Simulation summary

compound & symmetry & functional & result \\
\hline
Pd3Au4Al4 & Immm & r2SCAN & unscreened Drude plasma energy 5.23 eV; minimum principal-axis bare plasma energy ħω_p,min 5.09 eV; plasmonic quality factor −ε_1/ε_2 at 633 nm 0.14; solar absorptivity of the opaque material 37 %; light transmittance τ_v of a 10 nm layer 23 %; hyperbolic bandwidth 0.00 eV \\
MoNi3Zn2 & P4/mmm & r2SCAN & unscreened Drude plasma energy 5.21 eV; minimum principal-axis bare plasma energy ħω_p,min 4.86 eV; lowest bulk plasmon energy 13.43 eV; plasmonic quality factor −ε_1/ε_2 at 633 nm 0.29; solar absorptivity of the opaque material 36 %; light transmittance τ_v of a 10 nm layer 22 % \\
TiMoB3 & Cmcm & r2SCAN & unscreened Drude plasma energy 4.71 eV; minimum principal-axis bare plasma energy ħω_p,min 4.41 eV; lowest bulk plasmon energy 23.90 eV; plasmonic quality factor −ε_1/ε_2 at 633 nm 0.07; solar absorptivity of the opaque material 40 %; light transmittance τ_v of a 10 nm layer 22 % \\
Ca4Al3Ge & Pmm2 & r2SCAN & unscreened Drude plasma energy 3.07 eV; minimum principal-axis bare plasma energy ħω_p,min 1.98 eV; lowest bulk plasmon energy 11.97 eV; plasmonic quality factor −ε_1/ε_2 at 633 nm 0.18; solar absorptivity of the opaque material 49 %; light transmittance τ_v of a 10 nm layer 36 % \\
BaPdRuO6 & P312 & r2SCAN & unscreened Drude plasma energy 0.83 eV; lowest bulk plasmon energy 7.99 eV; solar absorptivity of the opaque material 73 %; light transmittance τ_v of a 10 nm layer 58 %; ⟨ε_2^inter⟩ (800–2500 nm) 2.4 \\
Ba2PdGaAl6 & R-3m & r2SCAN & unscreened Drude plasma energy 3.66 eV; minimum principal-axis bare plasma energy ħω_p,min 3.29 eV; lowest bulk plasmon energy 11.71 eV; solar absorptivity of the opaque material 42 %; light transmittance τ_v of a 10 nm layer 15 %; hyperbolic bandwidth 0.00 eV \\
La3Ga3Si2 & Cmcm & r2SCAN & unscreened Drude plasma energy 2.50 eV; minimum principal-axis bare plasma energy ħω_p,min 2.39 eV; lowest bulk plasmon energy 13.24 eV; solar absorptivity of the opaque material 48 %; light transmittance τ_v of a 10 nm layer 29 %; hyperbolic bandwidth 0.00 eV \\
La2Ni4InGa & P-3m1 & r2SCAN & unscreened Drude plasma energy 4.40 eV; minimum principal-axis bare plasma energy ħω_p,min 3.32 eV; lowest bulk plasmon energy 12.42 eV; plasmonic quality factor −ε_1/ε_2 at 633 nm 0.19; solar absorptivity of the opaque material 41 %; light transmittance τ_v of a 10 nm layer 29 % \\
Pt2NiAl & Cmmm & r2SCAN & unscreened Drude plasma energy 5.24 eV; minimum principal-axis bare plasma energy ħω_p,min 4.59 eV; lowest bulk plasmon energy 16.54 eV; plasmonic quality factor −ε_1/ε_2 at 633 nm 0.14; solar absorptivity of the opaque material 39 %; light transmittance τ_v of a 10 nm layer 21 % \\
Pd6Zn5Al & Immm & r2SCAN & unscreened Drude plasma energy 7.12 eV; minimum principal-axis bare plasma energy ħω_p,min 5.90 eV; plasmonic quality factor −ε_1/ε_2 at 633 nm 0.87; solar absorptivity of the opaque material 31 %; light transmittance τ_v of a 10 nm layer 43 %; hyperbolic bandwidth 0.00 eV \\
ScIrAl5 & P4/mmm & r2SCAN & unscreened Drude plasma energy 4.70 eV; minimum principal-axis bare plasma energy ħω_p,min 3.65 eV; lowest bulk plasmon energy 16.79 eV; solar absorptivity of the opaque material 44 %; light transmittance τ_v of a 10 nm layer 22 %; hyperbolic bandwidth 0.00 eV \\
Sc6GaSn2 & P-62m & r2SCAN & unscreened Drude plasma energy 2.00 eV; minimum principal-axis bare plasma energy ħω_p,min 1.36 eV; lowest bulk plasmon energy 14.05 eV; solar absorptivity of the opaque material 52 %; light transmittance τ_v of a 10 nm layer 29 %; hyperbolic bandwidth 0.00 eV \\